DFT results

1. single Mo adatom on the Cu(111) surface whose outermost layer is one-quarter Ag: r2SCAN+rVV10 (remark: this method missed its lab check on metal adatoms; the added element's arrangement is assumed) adsorption energy from the free atom (negative if bound) -2.741 eV
2. H adatom on Mo(110): PBEsol (remark: not checked against measurements) adsorption energy from the free atom (negative if bound) -3.166 eV
3. single Cu adatom on the W(110) surface whose outermost layer is one-quarter Cr: PBEsol (remark: the same calculation in r2SCAN+rVV10 missed its lab check on metal adatoms; the added element's arrangement is assumed) adsorption energy from the free atom (negative if bound) -4.007 eV
4. a single Cu adatom on Ru(0001) with Cr in a quarter of its top layer: r2SCAN+rVV10 (remark: this method missed its lab check on metal adatoms; the added element's arrangement is assumed) adsorption energy from the free atom (negative if bound) -3.673 eV